Within DFT (PBEsol), a Nb<sub>5</sub>S<sub>4</sub>(101) slab (I4/m, no. 87) (9.3 Å thick film) is found to have a DOS near E<sub>F</sub> (about ±0.2 eV) of 0.669 states/eV per atom.